Simulation summary

(001)-oriented ScTiNi surface [Pnma], 7.3 Å thick film / vdW-DF2 (remark: doubtful: it includes the strain energy of another functional's geometry) / surface energy: 1.53 J/m2
Tl2ZnF4 [I4/mmm], (100) surface, 6.2 Å film / PET-MAD-S 1.6 (machine-learned potential) / surface energy: 0.40 J/m2
V11Pt [Immm], (001) surface, 12.4 Å film / r2SCAN+SOC (remark: doubtful: it includes the strain energy of another functional's geometry) / surface energy: 3.06 J/m2
(001)-oriented CaMg4Au2 surface [P42/mnm], 6.7 Å thick film / hybrid DFT (HSE06) (remark: doubtful: it includes the strain energy of another functional's geometry) / surface energy: 0.90 J/m2
lithium azide (LiN3) [C2/m], (010) face, 9.9 Å thick film / r2SCAN+rVV10 / surface energy: 0.36 J/m2
(110)-oriented TiTa4Mo5 surface [P4/mmm], 6.8 Å thick film / HISS (remark: doubtful: it includes the strain energy of another functional's geometry) / surface energy: 3.03 J/m2
(110)-oriented vanadium monosulfide surface [Pnma], 6.9 Å thick film / hybrid DFT (HSE06) (remark: doubtful: it includes the strain energy of another functional's geometry) / surface energy: 1.28 J/m2
(110)-oriented MoPt8 surface [I4/mmm], 11.8 Å thick film / MEAM (force field) / surface energy: 2.15 J/m2